Calculated properties

compound	system	method	remark	Fermi level position above the In₀.₅Ga₀.₅As VBM where the stable charge state changes between +3 and +2 [eV]
As vacancy near the interface of Al₂O₃ on cation-terminated In₀.₅Ga₀.₅As(001)	2.0 Å into the In0.5Ga0.5As from interface 1, the upper cation-terminated (001) face of In0.5Ga0.5As against Al2O3	TASK	one site in one model; one charge is only metastable; the same calculation in HSE06 missed its lab check	-0.17